- CaLa3Pt2 (Pmc21): LAK DOS near E$_F$ (about ±0.4 eV) 0.906 states/eV per atom
- IrNi3Ge2 (Pmc21), neutral Ge vacancy (next to 4 Ir and 5 Ni), 24-atom cell: DFT-HSE06 DOS near E$_F$ (about ±0.4 eV) 0.399 states/eV per atom
- TiNiCuAl (F-43m): DFT-HSE06 DOS near E$_F$ (about ±0.2 eV) 0.323 states/eV per atom, average v$_F$ 4.347 10⁵ m/s
- CeN (No. 225), neutral Ce vacancy defect (Vac$_\text{Ce}$), simulation box of 32 atoms: DFT-r2SCAN DOS near E$_F$ (about ±0.4 eV) 0.807 states/eV per atom, spin polarisation in the vicinity of the Fermi level 54.96 %, maximum spin magnetic moment on a single atom 0.662 μB
- YNi2Ga (P63/mmc), (11-20) surface, 10.2 Å film: DFT-r2SCAN surface energy per unit area 1.69 J m-2
- Ni$_5$AsTe$_2$ (No. 139), ultrathin sheet, 2-layer: r2SCAN+D3(BJ) DOS near E$_F$ (about ±0.2 eV) 0.686 states/eV per atom
- Pt$_4$SSe$_4$Te$_3$ (No. 8), neutral Pt vacancy defect (Vac$_\text{Pt}$) (next to 5 Se and 1 Te), simulation box of 24 atoms: rVV10 (remark: doubtful: it relaxed to a cell whose proportions differ from the given one's by over 8%) DOS near E$_F$ (about ±0.4 eV) 0.432 states/eV per atom
- RhIrCa$_2$Ge$_4$ (No. 38), substitutional Zn on the Ge site (Zn$_\text{Ge}$) (next to 1 Ge, 2 Ir and 1 Rh), 1 of 16 replaced: DFT-r2SCAN substitution energy 0.11 eV
- AgPtF$_6$ (No. 148), neutral Ag-on-Pt antisite defect (Ag$_\text{Pt}$), simulation box of 32 atoms: DFT-HSE06 DOS near E$_F$ (about ±0.4 eV) 0.247 states/eV per atom
- In$_3$Au (No. 59): DFT-r2SCAN unit cell dimension a 3.485 Å, b 5.907 Å, lattice parameter c 9.178 Å, ρ$_{calc}$ 9.515 g/cm^3, average nearest-neighbour interatomic distance 2.864 Å, shortest nearest-neighbor distance 2.826 Å
- TiBa$_2$O$_4$ (No. 14), substitutional Na on the Ba site (Na$_\text{Ba}$) (6-fold site), 1 of 8 replaced: DFT-PBEsol cell spin magnetic moment 1 μB, maximum spin magnetic moment on a single atom 0.429 μB
- SnGa$_2$MgN$_4$ (No. 25): DFT-PBEsol median energy of optical transitions 5.790 eV
- bcc Au, substitutional Cr atom (Cr$_\text{Au}$), doped with 12.5% chromium: PBEsol+DMFT largest long-lived d-shell local moment in the paramagnetic state 4.474 μB, largest instantaneous d-shell moment m$_{inst}$ 4.537 μB
- GeSiN$_2$O (No. 9), (010) face, 8.5 Å thick: DFT-r2SCAN surface energy per unit area 2.01 J m-2
- B2 TlSm, (110) face, 8.2 Å thick: PET-OMat-S (machine-learned potential) surface energy per unit area 0.72 J m-2
- Fe2Pd6Ag (C2/m), (100) surface, 8.1 Å film: DFT-HSE06 (remark: doubtful: it includes the strain energy of another functional's geometry) surface energy per unit area 1.54 J m-2
- La2SnO, (001) film, about 9 Å thick (on the ordered crystal's own axes), with Lu for the outermost La: MGGAC (remark: doubtful) WF 4.19 eV
- NpSb (No. 225), substitutional Sn on the Sb site (Sn$_\text{Sb}$), 1 of 16 replaced: DFT-r2SCAN (remark: doubtful: it includes the strain energy of another functional's geometry) substitution energy 1.38 eV
- VCuK$_2$S$_4$ (No. 70), (100) face, 4.0 Å thick: DFT-PBEsol surface energy per unit area 0.97 J m-2
- Ga$_3$Co$_2$Mn (No. 123), (110) face, 5.9 Å thick: HSEsol (remark: doubtful: it includes the strain energy of another functional's geometry) surface energy per unit area 1.21 J m-2
- Zn$_5$NiSc$_6$ (No. 65): DFT-PBEsol formation energy per atom -0.40 eV per atom
- Sc$_4$Sb$_3$AsO$_{12}$ (No. 160): DFT-PBEsol polycrystalline transverse sound velocity 2.671 km s⁻¹, θ$_D$ from elastic constants 365.8 K
- La$_4$SbP$_2$Se (No. 10), neutral Se-on-P antisite defect (Se$_\text{P}$) (site 1 of 2), vs. pure elements, 32 atoms/cell: DFT-PBEsol defect formation enthalpy ΔH$_f$ -1.05 eV
- Sn$_4$Fe (No. 124), (101) face, 4.2 Å thick: DFT-HSE06 (remark: doubtful) WF 4.22 eV